First-principles data

At the r2SCAN level, the Σ = 11 (332) boundary in molybdenum shows a GB energy of 1.94 J m-2, an excess volume per unit area of 0.236 angstrom and a grain boundary specific resistivity of 0.856 fΩ m².

At the kinetic Monte Carlo on the mean of r²SCAN and BEEF-vdW level, oxygen on Zr(0001), after 100 L of O2 at 250 K (remark: a bulk oxide is more stable) shows a coverage of adsorbed oxygen of 1 ML.

At the r²SCAN (our DFT code, on a learned potential's structure, coarse mesh) level, a (11-22) grain boundary in Ru with C in hole 2 and C in hole 3 shows a mean segregation energy ΔE_seg per point defect of -0.89 eV and a GB energy of -0.42 J m-2.

At the the mean of r²SCAN and BEEF-vdW level, O/Rh(111) at -3.5% strain shows an adsorption energy of oxygen at a coverage of 1/4 ML of -1.87 eV, an energy of adsorption of additional oxygen from 1/4 up to 1/2 monolayer coverage of -1.36 eV, a differential O chemisorption energy (1/2 → 1 ML) of 0.03 eV, a ΔΦ at 1/4 ML of 0.73 eV, an O–surface stretching frequency at 1/4 ML of 515 cm⁻¹ and a swap energy of the two topmost layers of the oxygen-covered surface of 0.00 eV per atom.

According to r2SCAN, B for Si in plane 2 (site 1, with 4 Si as neighbours) at a contact of amorphous Ti0.50Si0.50 on Si, sample 22 has a dopant-induced volume change of -8.69 Å^3, an E_res after dopant removal of 0.00047 eV and an absolute residual volume change after dopant removal of 0.026 Å^3.

According to r2SCAN, the (110) twist grain boundary (Σ = 3) of Cu with S inserted interstitially in cavity 1 has a mean segregation energy ΔE_seg per point defect of -0.71 eV, a GB energy of 0.4 J m-2, an excess volume per unit area of 0.841 angstrom and a grain boundary specific resistivity of 0.537 fΩ m².

According to r²SCAN (VASP), O* on the W(110)-supported Al monolayer has an adsorption energy of oxygen at a coverage of 1/4 ML of -4.89 eV and an energy of adsorption of additional oxygen from 1/4 up to 1/2 monolayer coverage of -4.17 eV.

At the CCSD(T) at the basis limit level, the reaction of HF with F2Si in an F-capped Si3O3 ring shows a reaction energy of -0.524 eV.